Simulation summary

With DFT (r2SCAN), we obtain for hexagonal Ru$_{3}$Sc$_{3}$AsP$_{2}$ (P$\bar{6}$2m) an E$_{form}$ of -1.2 eV per atom.
With r2SCAN+U, we obtain for monoclinic CoCuLa$_{2}$O$_{6}$ (P2$_{1}$/c) a d ln μ/d ln V of the magnetic moment μ of 0.22 and a bulk modulus of 167 GPa.
Calculations on tetragonal Ni$_{8}$Co (I4/mmm) with DFT (r2SCAN) yield a magnetization M of 0.9 μB/atom.
Calculations on orthorhombic PtSrGe$_{2}$ (Cmcm) with DFT (r2SCAN) yield an ε″ (interband, 3 eV) of 10 and an ε″ (interband, 5 eV) of 6.4.
Calculations on triclinic CoY$_{6}$I$_{10}$ (P$\bar{1}$) with r2SCAN+rVV10 shifted to the HSE06 gap yield a refractive index for 589 nm light polarised at an angle of 6° to the a-axis of 2.07, a refractive index at 589 nm for light polarized at 21° to b of 2.46 and a refractive index at 589 nm at 34° to the c axis of 2.54.
With DFT (r2SCAN), we obtain for triclinic ZnAu$_{7}$Ag$_{4}$ (P$\bar{1}$) a Drude plasma energy ħΩ_p of 6.84 eV, an rms band velocity at the Fermi level of 10.9 ×10⁵ m/s, a λ × ρ$_{0}$ of 11.9 ×10⁻¹⁶ Ω m², a lowest free-carrier plasma energy of 6.30 eV, an ω$_{p}$,max of 7.25 eV and an electrical resistivity times electron mean free path (ρ·λ) for transport along the best axis of 10.5 ×10⁻¹⁶ Ω m².
Calculations on rhombohedral Al$_{7}$Ag$_{2}$Y$_{2}$Sr (R$\bar{3}$m) with DFT (r2SCAN) yield a resistivity × MFP, worst axis of 28.8 ×10⁻¹⁶ Ω m².
Calculations on monoclinic Mn$_{2}$Li$_{3}$Cl$_{8}$ (C2/m) with hybrid DFT (HSE06) yield a calculated energy gap for one spin direction of 5.15 eV.